Relaxed structures from a DFT study of the reaction NH3* + Cl* → NH2* + HCl* on Ru(0001) precovered with 5.9 Cl per nm²

They can include metastable forms and reference structures, such as a clean host or a free molecule. Learned potentials proposed many of the starting structures, and made any amorphous part.

A slab (Cl6Ru64), relaxed in rev-vdW-DF2 with the first 32 atoms held:
70
Lattice="10.8425 0 0 -5.4212 9.3898 0 0 0 22.5" pbc="T T F"
Ru 0 1.565 6
Ru 2.711 1.565 6
Ru 5.421 1.565 6
Ru 8.132 1.565 6
Ru -1.355 3.912 6
Ru 1.355 3.912 6
Ru 4.066 3.912 6
Ru 6.777 3.912 6
Ru -2.711 6.26 6
Ru 0 6.26 6
Ru 2.711 6.26 6
Ru 5.421 6.26 6
Ru -4.066 8.607 6
Ru -1.355 8.607 6
Ru 1.355 8.607 6
Ru 4.066 8.607 6
Ru 1.355 0.783 8.138
Ru 4.066 0.783 8.138
Ru 6.777 0.783 8.138
Ru 9.487 0.783 8.138
Ru 0 3.13 8.138
Ru 2.711 3.13 8.138
Ru 5.421 3.13 8.138
Ru 8.132 3.13 8.138
Ru -1.355 5.477 8.138
Ru 1.355 5.477 8.138
Ru 4.066 5.477 8.138
Ru 6.777 5.477 8.138
Ru -2.711 7.825 8.138
Ru 0 7.825 8.138
Ru 2.711 7.825 8.138
Ru 5.421 7.825 8.138
Ru 8.137 1.549 10.279
Ru -0.003 1.566 10.266
Ru 2.716 1.577 10.27
Ru 5.432 1.565 10.268
Ru -1.333 3.915 10.271
Ru 1.364 3.907 10.281
Ru 4.061 3.907 10.277
Ru 6.766 3.916 10.272
Ru 2.719 6.246 10.274
Ru -2.705 6.259 10.264
Ru 0.007 6.258 10.264
Ru 5.422 6.259 10.263
Ru -4.068 8.602 10.265
Ru -1.35 8.601 10.26
Ru 1.358 8.61 10.277
Ru 4.073 8.609 10.285
Ru 1.374 0.78 12.316
Ru 4.049 0.776 12.311
Ru 6.755 0.813 12.342
Ru 9.509 0.805 12.343
Ru 0.019 3.094 12.35
Ru 2.714 3.149 12.322
Ru 5.402 3.091 12.344
Ru 8.14 3.147 12.289
Ru -1.372 5.476 12.32
Ru 1.355 5.484 12.338
Ru 4.088 5.479 12.346
Ru 6.802 5.484 12.32
Ru -2.703 7.842 12.314
Ru 0.01 7.806 12.322
Ru 2.688 7.826 12.317
Ru 5.413 7.786 12.336
Cl -2.67 4.892 14.288
Cl 1.235 7.029 14.273
Cl -2.7 9.34 14.267
Cl -0.672 1.919 14.386
Cl 6.152 1.959 14.387
Cl 4.732 6.676 14.381
